PBE run on Ir2Pd (I4/mmm), neutral Ir vacancy, 27-atom cell, Pd-rich finished: formation energy = 1.5 eV
MACE-MPA-0 (machine-learned potential) run on Pt3PdSi4 (#6), neutral interstitial N (N_i), 32-atom supercell, elemental reference states finished: formation energy = 0.6 eV
LAK run on PtCuAl3 (#164), neutral Cu interstitial (Cu_i), 30-atom supercell, elemental reference states (remark: doubtful: it includes the strain energy of another functional's geometry) finished: formation energy = 0.0 eV
PET-OMat-S (machine-learned potential) run on GeSi2 (I-4m2), neutral Ge vacancy, 30-atom cell, Si-rich finished: formation energy = 3.5 eV
PET-MAD-S 1.6 (machine-learned potential) run on ordered Sn0.25Ge0.75 (#156), neutral Sn monovacancy (V_Sn) (site 2 of 2), 32-atom supercell, Ge-rich conditions finished: formation energy = 0.7 eV
PBEsol run on HfTi3N4 (R-3m), neutral N vacancy (next to 6 Ti), 32-atom cell, from the pure elements finished: formation energy = 2.9 eV
LAK run on WRu2IrO8 (#65), neutral O monovacancy (V_O) (next to 1 Ir and 2 Ru), 24-atom supercell, elemental reference states (remark: doubtful: it includes the strain energy of another functional's geometry) finished: formation energy = 3.3 eV
PBEsol+D3 run on InGa4AlN6 (#156), neutral N monovacancy (V_N) (site 2 of 6), 36-atom supercell, elemental reference states (remark: doubtful: it includes the strain energy of another functional's geometry) finished: formation energy = 4.3 eV
PBE run on GaTe, neutral Te-on-Ga antisite defect (Te_Ga) in a sheet, 36-atom supercell, Te-rich conditions finished: formation energy = 1.7 eV
PBEsol run on Ti2MnCo (#225), neutral Mn-on-Co antisite defect (Mn_Co), 32-atom supercell, elemental reference states finished: formation energy = 0.2 eV
PBEsol+D3(BJ) run on 2H-CuGaO2, neutral Cu monovacancy (V_Cu), 32-atom supercell, elemental reference states (remark: doubtful: it includes the strain energy of another functional's geometry) finished: formation energy = 1.4 eV
SevenNet-l3i5 (machine-learned potential) run on CdInAlO4 (R3m), neutral In vacancy, 28-atom cell, from the pure elements finished: formation energy = 7.8 eV